Simulation summary

We ran TASK on Ta [Im-3m] (remark: not checked against measurements) and found that its ρλ at constant λ is 4.41 ×10⁻¹⁶ Ω m².
We ran r²SCAN+SOC on NbNiP [Pnma] (r2SCAN structure, axes b < a < c) and found that its a-axis ρ₀λ figure of merit in the constant-mean-free-path approximation is 43.0 ×10⁻¹⁶ Ω m², its ρλ along the b axis at constant λ is 44.9 ×10⁻¹⁶ Ω m², its ρ₀λ product along c (constant mean free path approximation) is 38.3 ×10⁻¹⁶ Ω m² and its resistivity-mean free path product ρλ in the constant-λ approximation (from the orientationally averaged conductivity) is 41.9 ×10⁻¹⁶ Ω m².
When lutetium monosilicide [Cmcm] is calculated with HSE (remark: not checked against measurements), the a-axis ρ₀λ figure of merit in the constant-mean-free-path approximation is 46.2 ×10⁻¹⁶ Ω m², the ρλ along the b axis at constant λ is 31.7 ×10⁻¹⁶ Ω m², the ρ₀λ product along c (constant mean free path approximation) is 7.46 ×10⁻¹⁶ Ω m² and the ρλ averaged over directions at constant λ is 16.0 ×10⁻¹⁶ Ω m².
When BaCu6As2 [P4/mmm] (r2SCAN structure) is calculated with r²SCAN, the a-axis ρ₀λ figure of merit in the constant-mean-free-path approximation is 14.9 ×10⁻¹⁶ Ω m², the ρ₀λ product along c (constant mean free path approximation) is 24.7 ×10⁻¹⁶ Ω m² and the resistivity-mean free path product ρλ in the constant-λ approximation (from the orientationally averaged conductivity) is 17.2 ×10⁻¹⁶ Ω m².
When CaCuIn2 [Cmcm] (r2SCAN structure, axes a < c < b) is calculated with r²SCAN+SOC, the a-axis ρ₀λ figure of merit in the constant-mean-free-path approximation is 16.4 ×10⁻¹⁶ Ω m², the ρλ along the b axis at constant λ is 21.5 ×10⁻¹⁶ Ω m², the ρ₀λ product along c (constant mean free path approximation) is 22.6 ×10⁻¹⁶ Ω m² and the resistivity-mean free path product ρλ in the constant-λ approximation (from the orientationally averaged conductivity) is 19.8 ×10⁻¹⁶ Ω m².
When B33 TiNi [Cmcm] (r2SCAN structure, axes a < c < b) is calculated with LAK, the a-axis ρ₀λ figure of merit in the constant-mean-free-path approximation is 16.6 ×10⁻¹⁶ Ω m², the ρλ along the b axis at constant λ is 30.6 ×10⁻¹⁶ Ω m², the ρ₀λ product along c (constant mean free path approximation) is 19.1 ×10⁻¹⁶ Ω m² and the resistivity-mean free path product ρλ in the constant-λ approximation (from the orientationally averaged conductivity) is 20.7 ×10⁻¹⁶ Ω m².
When hexagonal close-packed rhenium is calculated with RPBE (remark: not checked against measurements; the lattice has imaginary phonons at 295 K in one or more functionals), the a-axis ρ₀λ figure of merit in the constant-mean-free-path approximation is 7.27 ×10⁻¹⁶ Ω m², the ρ₀λ product along c (constant mean free path approximation) is 4.60 ×10⁻¹⁶ Ω m² and the ρλ averaged over directions at constant λ is 6.09 ×10⁻¹⁶ Ω m².
We ran r²SCAN+SOC on SrSn4 [Cmcm] (r2SCAN structure, axes a < c < b) and found that its a-axis ρ₀λ figure of merit in the constant-mean-free-path approximation is 12.7 ×10⁻¹⁶ Ω m², its ρλ along the b axis at constant λ is 17.6 ×10⁻¹⁶ Ω m², its ρ₀λ product along c (constant mean free path approximation) is 19.5 ×10⁻¹⁶ Ω m² and its resistivity-mean free path product ρλ in the constant-λ approximation (from the orientationally averaged conductivity) is 16.1 ×10⁻¹⁶ Ω m².
When La4MgIr [F-43m] (r2SCAN structure) is calculated with LAK, the ρλ at constant λ is 44.1 ×10⁻¹⁶ Ω m².
We ran GGA-PBEsol on L21 Ni2TaAl (remark: not checked against measurements; the lattice has imaginary phonons at 295 K in one or more functionals) and found that its ρλ at constant λ is 12.0 ×10⁻¹⁶ Ω m².
We ran LAK on theta-dinickel silicide (r2SCAN structure) (remark: the lattice has imaginary phonons at 295 K in one or more functionals) and found that its a-axis ρ₀λ figure of merit in the constant-mean-free-path approximation is 7.77 ×10⁻¹⁶ Ω m², its ρ₀λ product along c (constant mean free path approximation) is 9.32 ×10⁻¹⁶ Ω m² and its resistivity-mean free path product ρλ in the constant-λ approximation (from the orientationally averaged conductivity) is 8.22 ×10⁻¹⁶ Ω m².
We ran r²SCAN+SOC on MgAg2In [Fm-3m] (r2SCAN structure) (remark: the lattice has imaginary phonons at 295 K in one or more functionals) and found that its ρλ at constant λ is 12.2 ×10⁻¹⁶ Ω m².